compound	symmetry	functional	barrier to reversing the polarisation [meV per atom]
Bi₂MnTiO₆	P2₁	r2SCAN, an upper bound	103.9